Calculated properties

Crystal & Symmetry & System & Method & Remark & Result \\
\hline
Ru$_{3}$Nb$_{5}$ & P4/mmm, No. 123 & v$_{\mathrm{Nb}}$ (q = 0) defect (site 3 of 3), calculated in a cell of 32 atoms & DFT (PBEsol) & - & density of states within about 0.4 eV of the Fermi energy 1.021 states/eV per atom \\
Ta5Mo2 & - & (001) film, about 14 Å thick ({310} on the underlying cubic axes) & vdW-DF2 & - & density of states within about 0.2 eV of the Fermi energy 0.864 states/eV per atom \\
Mg2Sc6C & Fm-3m & neutral N interstitial, 36-atom cell, from the pure elements & DFT-LDA & doubtful: it includes the strain energy of another functional's geometry & E$_{form}$ -5.21 eV \\
AgInP2Se6 & P-31c & - & mBEEF & - & theoretical E$_{g}$ 1.19 eV \\
Sc$_{4}$GeAs$_{2}$Se & P2/m, No. 10 & Ti$_{\mathrm{Sc}}$ defect (next to 3 As, 1 Ge and 2 Se), 25% Ti doping & r2SCAN meta-GGA & - & lattice constant a 6.601 Å; b lattice parameter 3.816 Å; unit-cell edge length c 6.631 Å; avg. dopant–NN distance (6 neighbors) 2.659 Å; relative change in mean atomic volume -4.149 % \\
TiMo8 & I4/mmm & - & HSE06 hybrid DFT & - & theoretical E$_{g}$ 0.00 eV \\
Ga$_{3}$V & I4/mmm, No. 139 & Hg$_{\mathrm{Ga}}$ defect (site 2 of 2), 1-in-27 replacement & DFT (PBEsol) & - & density of states within about 0.4 eV of the Fermi energy 0.346 states/eV per atom \\
W$_{4}$NbZr & F$\bar{4}$3m, No. 216 & v$_{\mathrm{W}}$ (q = 0) defect, calculated in a cell of 24 atoms & r2SCAN meta-GGA & - & average nearest-neighbor outward relaxation at the defect site -0.101 Å; maximum host-atom displacement Δr$_{max}$ 0.108 Å \\
triclinic W$_{2}$La$_{2}$O$_{9}$ & - & S$_{\mathrm{O}}$ defect (site 7 of 9), 1-in-18 replacement & r2SCAN meta-GGA & - & substitution energy 3.86 eV \\
Fe2Sb3 & R-3c & (10-11) surface, 10.4 Å film & SCAN+rVV10 & doubtful & workfunction 4.69 eV \\
TiTe$_{4}$ & P4/mcc, No. 124 & - & HSE06 hybrid DFT & - & theoretical E$_{g}$ 0.00 eV \\
MgZrPdCu & F-43m & (110) surface, 13.6 Å film & DFT (PBEsol) & - & workfunction 3.83 eV \\
WC-type HfS & P-6m2 & - & PET-OMAD-S (machine-learned potential) & - & mean atomic volume 16.6 Å³ per atom \\
CrInSr$_{3}$O$_{6}$ & R$\bar{3}$c, No. 167 & - & DD-RSH-CAM & not the ground state & theoretical maximum gap around the Fermi energy 5.402 eV; theoretical energy gap between occupied and unoccupied states 5.402 eV; maximum spin magnetic moment on a single atom 2.677 μB \\
Ga$_{3}$In$_{3}$PAs$_{5}$ & Cm, No. 8 & - & r2SCAN meta-GGA & - & lattice constant a 15.37 Å; b lattice parameter 4.116 Å; unit-cell edge length c 9.889 Å; β (conventional cell) 105.9 deg \\
Fe$_{2}$K$_{6}$O$_{5}$ & Cm, No. 8 & - & r2SCAN0 & - & theoretical maximum gap around the Fermi energy 3.712 eV; theoretical energy gap between occupied and unoccupied states 3.712 eV; maximum spin magnetic moment on a single atom 3.494 μB \\